{"compound": "α-germanium monotelluride", "system": "aluminum interstitial defect (Alᵢ)", "method": "DD-RSH-CAM", "remark": "the guest may have taken a host atom's site; this charge state isn't settled", "shortest Al–Ge bond length, q = -1 [Å]": 2.50}